formula; symmetry; theory; result
rhombohedral Be₂Cl₈CsU; R3̄, no. 148; r²SCAN+U; "nearest neighbours (Be–Cl) 1.93 Å; nearest neighbours (U–Cl) 2.79 Å; nearest neighbours (Cs–Cl) 3.67 Å"
monoclinic Br₈H₂NaOs; C2/m, no. 12; r²SCAN+rVV10; "nearest neighbours (H–Br) 1.45 Å; nearest neighbours (Os–Br) 2.46 Å; nearest neighbours (Na–Br) 2.89 Å"